Calculated properties

formula; space group; case; method; remark; electron effective mass [m_0]
WMoSe3Te; #12; 2D slab, 2-layer stack; r²SCAN; -; 0.51
Zn4Te2SSe; Amm2; -; LDA; -; 0.11
Cs2Y2Cd2Te5Se; #38; -; GGA-PBE; -; 0.35
BaSr4Ta2Nb2O15; P3m1; -; vdW-DF; -; 0.82
Pb3HfZrTiO9; #156; -; GGA-PBEsol; doubtful; 1.39
Cd6SeSTe4; #143; -; PBE+D3(BJ); -; 0.06
Cs3CuO; P63/mmc; -; LDA; -; 0.61
AgHf2N3; #166; -; GGA-PBE; -; 0.44
TaNbN2; #5; -; GGA-PBEsol; doubtful; 0.46
Mg2SnGeN4; #7; -; optB86b-vdW; -; 0.20
CsKB6H6; #216; -; GGA-PBEsol; -; 0.86
ZnGeO3; #15; -; GGA-PBE; -; 0.29
Cs2AgBiI4Br2; I4/mmm; -; PBE+D3(BJ); -; 0.23
rhombohedral perovskite CsGeI3; -; -; LDA+SOC; -; 0.24
ScBiAlGaO6; #146; -; WC; -; 0.65
La2YNbO7; Ama2; -; GGA-PBE; doubtful; 1.83